MACE-MPA-0 (machine-learned potential) run on Mn₅CdTe [#123] finished: bulk elastic modulus = 64 GPa
r²SCAN run on CuAgAl [#47] finished: mean density of states in a window of roughly ±0.2 eV centred on E_F = 0.323 states/eV per atom, mean Fermi speed = 9.576 10⁵ m/s